We ran GGA-PBE on orthorhombic ordered Ge$_{0.25}$Sn$_{0.25}$Si$_{0.5}$O$_{2}$ in Immm and found that its hole mass (harmonic mean over directions) is 1.382 m_e, its shear modulus (Hill average) is 133.1 GPa, its Young's modulus (Hill average) is 333.6 GPa, its highest zone-centre vibration of the computed cell is 853.4 cm⁻¹, its energy of mixing from GeSi3O8 and GeSn3O8 in the Immm structure is 77.48 meV/atom and its Poisson's ratio (Hill average) is 0.254. When tetragonal KNa$_{2}$SbS$_{4}$ in I-42m is calculated with PBE+D4, the hole mass (harmonic mean over directions) is 1.063 m_e. When cubic SrMgAlTaO$_{6}$ in F-43m is calculated with revPBE (remark: doubtful), the hole mass (harmonic mean over directions) is 1.492 m_e. When a two-dimensional crystal of orthorhombic Sn$_{3}$ZnO$_{4}$ in Pmm2 (2-layer-thick film) is calculated with PBE+D3(BJ), the hole mass (harmonic mean over directions) is 0.739 m_e. We ran PBE+D3(BJ) on InAlGa2O6 in R3 (remark: doubtful) and found that its hole mass (harmonic mean over directions) is 1.619 m_e. We ran GGA-PBE on orthorhombic Li$_{4}$Ag$_{4}$SO$_{3}$ in Imm2 and found that its hole mass (harmonic mean over directions) is 1.578 m_e, its shear modulus (Hill average) is 11.12 GPa, its Young's modulus (Hill average) is 31.19 GPa, its highest zone-centre vibration of the computed cell is 616.1 cm⁻¹, its energy of mixing from LiAgO and LiAgS in the I4/mmm structure is 45.96 meV/atom and its Poisson's ratio (Hill average) is 0.402. We ran GGA-PBE on orthorhombic ordered ZnS$_{0.8}$Se$_{0.2}$ in Imm2 and found that its hole mass (harmonic mean over directions) is 0.400 m_e. We ran r²SCAN on orthorhombic ordered Sc$_{0.6}$Ga$_{0.2}$Al$_{0.1}$In$_{0.1}$N in Amm2 and found that its hole mass (harmonic mean over directions) is 0.506 m_e and its energy of mixing from Sc3GaAlN5 and Sc3GaInN5 in the I4mm structure is 9.612 meV/atom. We ran WC on sinoite (Si$_{2}$N$_{2}$O) and found that its hole mass (harmonic mean over directions) is 2.321 m_e. When a two-dimensional crystal of hexagonal Hg$_{3}$AsSe$_{3}$SI in P6$_{3}$mc (2-layer-thick film) is calculated with PBE+D3(BJ), the hole mass (harmonic mean over directions) is 0.468 m_e. When trigonal BaSr$_{4}$Ta$_{2}$Nb$_{2}$O$_{15}$ in P3m1 is calculated with r²SCAN, the hole mass (harmonic mean over directions) is 1.480 m_e. When an ultrathin sheet of In₃TeSeS in Cm (2L) is calculated with PBE+D3(BJ) (remark: doubtful), the hole mass (harmonic mean over directions) is 3.609 m_e. When orthorhombic Cs$_{2}$PbCdBr$_{3}$Cl$_{3}$ in Pmmm is calculated with r²SCAN, the hole mass (harmonic mean over directions) is 0.259 m_e. When monoclinic Cs$_{2}$TiBrI$_{2}$Cl$_{3}$ in Cm is calculated with LDA, the hole mass (harmonic mean over directions) is 0.504 m_e and the energy of mixing from Cs2TiBrI5 and Cs2TiBrCl5 in the I4mm structure is 19.02 meV/atom. We ran LDA on HfGeSn2O8 in I-4m2 (remark: doubtful) and found that its hole mass (harmonic mean over directions) is 2.100 m_e. We ran PBE+D4 on Al2PAs in P-4m2 and found that its hole mass (harmonic mean over directions) is 0.289 m_e. We ran LDA on a sheet of AgAlCl4 in C2/m (2 layers) and found that its hole mass (harmonic mean over directions) is 2.190 m_e. When monoclinic ordered In$_{0.5}$Al$_{0.25}$Ga$_{0.25}$S$_{0.75}$Se$_{0.25}$ in Pm is calculated with GGA-PBEsol, the hole mass (harmonic mean over directions) is 0.504 m_e, the shear modulus (Hill average) is 23.12 GPa, the Young's modulus (Hill average) is 56.63 GPa, the highest zone-centre vibration of the computed cell is 420.7 cm⁻¹, the energy of mixing from In2Ga2S3Se and In2Al2S3Se in the Pm structure is -2.381 meV/atom and the Poisson's ratio (Hill average) is 0.225. We ran GGA-PBE on trigonal Sc$_{6}$In$_{2}$GaN$_{9}$ in P-31m (remark: doubtful) and found that its hole mass (harmonic mean over directions) is 0.417 m_e. When orthorhombic HfSiO$_{4}$ in Cmmm is calculated with GGA-PBEsol, the hole mass (harmonic mean over directions) is 1.645 m_e and the highest zone-centre vibration of the computed cell is 853.1 cm⁻¹. When a sheet of TlGa3Ge4Te4 in Cm (1 layer) is calculated with PBE+D3(BJ), the hole mass (harmonic mean over directions) is 0.214 m_e. When a sheet of 2H-SnS2 in P-3m1 (2 layers) is calculated with PBEsol+D3(BJ), the hole mass (harmonic mean over directions) is 0.422 m_e. When monoclinic ordered BiSI$_{0.25}$Cl$_{0.75}$ in Pm is calculated with r2SCAN+D3(BJ), the hole mass (harmonic mean over directions) is 0.808 m_e and the energy of mixing from BiSCl and BiSI in the Pnma structure is 9.658 meV/atom. When a two-dimensional crystal of hexagonal BN in P-6m2 (2-layer-thick film) is calculated with r2SCAN+rVV10, the hole mass (harmonic mean over directions) is 1.467 m_e. We ran rev-vdW-DF2 on a two-dimensional crystal of 3R-MoS$_{2}$ (2-layer-thick film) and found that its hole mass (harmonic mean over directions) is 1.126 m_e. We ran AM05 on Cu2AgTeS3Cl in Cm and found that its hole mass (harmonic mean over directions) is 0.908 m_e and its energy of mixing from Cu3TeS3Cl and Ag3TeS3Cl in the R3m structure is -2.384 meV/atom. When monoclinic ordered ZnTe$_{0.25}$S$_{0.5}$Se$_{0.25}$ in Pm is calculated with LDA, the hole mass (harmonic mean over directions) is 0.252 m_e and the energy of mixing from Zn4S3Se and Zn4Te3Se in the Amm2 structure is 40.90 meV/atom. When YNbO4 in P21 is calculated with optB86b-vdW, the hole mass (harmonic mean over directions) is 1.802 m_e. When tetragonal SnGe$_{2}$N$_{4}$ in I-42d is calculated with optB88-vdW (remark: doubtful), the hole mass (harmonic mean over directions) is 1.698 m_e. We ran GGA-PBEsol on rhombohedral Cs$_{2}$CdS$_{2}$O$_{6}$ in R-3m (remark: doubtful) and found that its hole mass (harmonic mean over directions) is 5.287 m_e. We ran RPBE on triclinic ordered In$_{0.25}$Ga$_{0.25}$Al$_{1.5}$BAs$_{3}$ in P1 and found that its hole mass (harmonic mean over directions) is 0.175 m_e. When monoclinic ordered Sn$_{0.125}$Ge$_{0.125}$Si$_{0.75}$O$_{2}$ in C2 is calculated with PBE+D3(BJ) (remark: doubtful), the hole mass (harmonic mean over directions) is 3.391 m_e.